First-principles data

Crystal, System, Theory, Remark, Result
"otherwise clean GaAs(110), strained by −3.0% in its plane", "reaction H* + H* → H2(g) (recombinative desorption) at two bonded surface atoms (Ga-H and As-H), 1.27 nm² cell", rev-vdW-DF2//r²SCAN+rVV10, not checked against measurements, "reaction energy (to the separated products) -0.05 eV; reaction energy (to the adsorbed products, before desorption) -0.10 eV; desorption energy of the gaseous product 0.04 eV"
amorphous ternary oxide containing gallium and zinc in a mole ratio of 2 to 1, "mean spectrum of 8 random O atoms, defect-free, melt-quenched sample 5, broadened by 1 eV, energy scale aligned to the experimental peak of ZnO", LAK with a full core hole on r²SCAN geometries, not checked against measurements; a learned potential made the glass, peak cross-section of the O K-edge absorption (1st of 2 peaks) 1.09 Mb; peak cross-section of the O K-edge absorption (2nd of 2 peaks) 0.95 Mb